Computed values

[SevenNet-l3i5 (machine-learned potential)] SiGeS₄O₁₂ (space group P1̄): transverse speed of sound in a polycrystal = 3.088 km/s, elastic Debye temperature = 424.8 K
[SevenNet-l3i5 (machine-learned potential)] HfZr3N4 (space group Pm-3m): transverse speed of sound in a polycrystal = 3.736 km/s, elastic Debye temperature = 540.2 K
[PET-OMat-S (machine-learned potential)] Fe4Co2NiPd (space group Pmma) (remark: doubtful: it relaxed to a cell whose proportions differ from the given one's by over 8%): transverse speed of sound in a polycrystal = 2.432 km/s, elastic Debye temperature = 355.5 K
[Stillinger-Weber (force field)] ZnHg₃Cd₂Se₃Te₃ (space group Cm): transverse speed of sound in a polycrystal = 1.715 km/s, elastic Debye temperature = 184.4 K